With B2GP-PLYP-D3(BJ)//ωB97X-D3(BJ), we obtain for the gas-phase dissociation BF2Br → BF2 + Br (remark: not checked against measurements) a bond dissociation energy at 0 K of 4.32 eV.
Calculations on the gas-phase dissociation Zr(OtBu) → Zr + OtBu with r²SCAN-D4//ωB97X-D3(BJ) (remark: not checked against measurements; an atom's spin-orbit lowering may be too small) yield a bond dissociation energy at 0 K of 4.85 eV.
With PBE0-D3(BJ)//ωB97X-D3(BJ), we obtain for the gas-phase dissociation SeMe(SH) → Se(SH) + CH3 (remark: not checked against measurements) a bond dissociation energy at 0 K of 2.34 eV.
With B2GP-PLYP-D3(BJ)//ωB97X-D3(BJ), we obtain for the separation of gas-phase Fe(CO) into neutral Fe and CO fragments (remark: not checked against measurements; a ground state's spin is unsure; the neutral has a lower form) a bond dissociation energy at 0 K of 0.31 eV.
Calculations on the gas-phase dissociation CH2Cl → CH2 + Cl with CCSD(T)//ωB97X-D3(BJ) (remark: not checked against measurements) yield a bond dissociation energy at 0 K of 3.99 eV.
With ωB97M-V//ωB97X-D3(BJ), we obtain for the gas-phase dissociation SiCl(OMe)3 → SiCl(OMe)2 + OCH3 (remark: not checked against measurements) a bond dissociation energy at 0 K of 5.26 eV.
With PBE0-D3(BJ)//ωB97X-D3(BJ), we obtain for the gas-phase dissociation SiMe3(nPr) → SiMe2(nPr) + CH3 (remark: not checked against measurements) a bond dissociation energy at 0 K of 3.80 eV.
Calculations on the gas-phase dissociation YCl → Y + Cl with PBE0-D3(BJ)//ωB97X-D3(BJ) (remark: not checked against measurements; an atom's spin-orbit lowering may be too small) yield a bond dissociation energy at 0 K of 5.12 eV.
With B2GP-PLYP-D3(BJ)//ωB97X-D3(BJ), we obtain for the gas-phase dissociation SiF2(OMe) → SiF(OMe) + F (remark: not checked against measurements) a bond dissociation energy at 0 K of 4.49 eV.
Calculations on the gas-phase dissociation AlMe2(NH3) → AlMe2 + NH3 with ωB97M-V//ωB97X-D3(BJ) (remark: not checked against measurements) yield a bond dissociation energy at 0 K of 0.80 eV.
Calculations on the gas-phase dissociation GaMe2(acac) → GaMe(acac) + CH3 (acac: acetylacetonato) with ωB97M-V//ωB97X-D3(BJ) (remark: not checked against measurements) yield a bond dissociation energy at 0 K of 3.38 eV.
With CCSD(T)//ωB97X-D3(BJ), we obtain for the gas-phase dissociation PhCN → C7H4N (SMILES N#Cc1[c]cccc1) + H (parent molecule: benzonitrile) (remark: not checked against measurements) a bond dissociation energy at 0 K of 4.87 eV.
With PBE0-D3(BJ)//ωB97X-D3(BJ), we obtain for the gas-phase dissociation GaCl(NMe3) → GaCl + NMe3 (remark: not checked against measurements) a bond dissociation energy at 0 K of 0.59 eV.
Calculations on the gas-phase dissociation GaMe2(nBu) → GaMe2 + nBu with ωB97M-V//ωB97X-D3(BJ) (remark: not checked against measurements) yield a bond dissociation energy at 0 K of 3.07 eV.
With PBE0-D3(BJ)//ωB97X-D3(BJ), we obtain for bond scission in a free ZnCl(OH) molecule to form ZnCl and OH (remark: not checked against measurements) a bond dissociation energy at 0 K of 3.97 eV.
With B2GP-PLYP-D3(BJ)//ωB97X-D3(BJ), we obtain for the gas-phase dissociation ZrCl4(py) → ZrCl3(py) + Cl (py: pyridine) (remark: not checked against measurements) a bond dissociation energy at 0 K of 4.75 eV.